First-principles data

At the DFT (r2SCAN) level, hexagonal AgBaBi (space group P6₃/mmc, hexagonal) shows a ΔHf of -0.79 eV per atom. At the DFT (r2SCAN) level, monoclinic As₄LaSc₃Te₄ (space group Pm, monoclinic) shows a ΔHf of -1.19 eV per atom. According to rev-vdW-DF2, Ga4N2PSb (space group R3m) has a ΔHf of -0.16 eV per atom. According to BLYP, tetragonal CdCu₂S₄Si (space group I-42m, tetragonal) has a ΔHf of -0.53 eV per atom. At the DFT (r2SCAN) level, tetragonal AgAu₄La₂Sn₃ (space group P-4m2, tetragonal) shows a ΔHf of -0.63 eV per atom. At the DFT (r2SCAN) level, Sr2CuN2O8 (space group C2/m) shows a ΔHf of -1.26 eV per atom. According to DFT-PBEsol, MoCoPt2 (space group P4/mmm) has a ΔHf of -0.09 eV per atom. According to DFT (LDA), kesterite Cu₂GeTe₄Zn (remark: doubtful: it includes the strain energy of another functional's geometry) has a ΔHf of 0.00 eV per atom. At the DFT (r2SCAN) level, tetragonal Mn₄NiPt₄ (space group I4/mmm, tetragonal) (remark: not the ground state; doubtful: it includes the strain energy of another functional's geometry) shows a ΔHf of -0.40 eV per atom. At the SevenNet-l3i5 (machine-learned potential) level, rhombohedral As₆Ga₃In₄Sb (space group R3m, rhombohedral) shows a ΔHf of -0.24 eV per atom. According to PET-OMat-S (machine-learned potential), rhombohedral Co₄Ga₂MnV (space group R3m, rhombohedral) (R3m ordering, 75% unlike pairs) has a ΔHf of -0.26 eV per atom. At the DFT (LDA) level, rhombohedral AsSb₃Se₃ (space group R-3m, rhombohedral) (remark: doubtful: it includes the strain energy of another functional's geometry) shows a ΔHf of -0.20 eV per atom.